Computed values

(103)-oriented Al₂Pt₂Sr surface (I4/mmm, No. 139), outermost layer Al, subsurface Pt; r2SCAN; WF 3.6 eV
(201̄)-oriented Mo₃TaW₈ surface (C2/m, No. 12), outermost layer half a plane of Ta, subsurface Mo; r2SCAN; WF 3.9 eV
(011)-oriented Cr₃Mn₅Ti₄ surface (Amm2, No. 38), outermost layer Ti₂Mn, subsurface 2 Mn; r2SCAN; WF 4.0 eV
(101̄1)-oriented Be surface (P6₃/mmc, No. 194), outermost layer Be, subsurface Be; r2SCAN; WF 5.1 eV [measured: Be (P63/mmc): work function = 4.95 eV]
(123̄1)-oriented Co₁₂P₇Zr₂ surface (P6̄, No. 174), outermost layer P, subsurface 2 P; r2SCAN; WF 4.5 eV
(100)-oriented Ni₃Sc₄Zn surface (P4/mmm, No. 123), outermost layer Sc₂NiZn, subsurface Sc₂Ni₂; r2SCAN; WF 3.7 eV
BaIrZnGa2 (P4/mmm), (101) surface, ending in ZnGa over BaIrGa; r2SCAN; WF 3.7 eV
(101)-oriented Ag₃HfSc₄ surface (P4/mmm, No. 123), outermost layer Ag, subsurface Sc and Ag; r2SCAN; WF 3.8 eV